Computed values

crystal	symmetry	functional	bulk modulus B0 [GPa]
Sc2Te3	R-3	WC	39
CuAuInAlTe4	I-4	GGA-PBEsol	54